Computed values

1. wurtzite ZnO (P63mc), Pd on Zn's site, charge +1, 3 unpaired electrons: DFT (PBEsol) on-site force constant of Pd (softest direction) 9.5 eV/Å², on-site force constant of Pd (intermediate direction) 10.4 eV/Å², on-site force constant of Pd (stiffest direction) 10.4 eV/Å²